compound & space group & system & method & defect formation energy [eV] \\
\hline
Hf3Cu4Si2 & P-62m & neutral antisite hafnium on the copper sublattice (12-fold site), 27-atom supercell, referenced to the pure elements & r2SCAN & 1.48 \\